Simulation summary

DFT-PBEsol gives Na3H2F (Immm) (at a pressure of 1.5 GPa) a volume of 12.6 Å³/atom.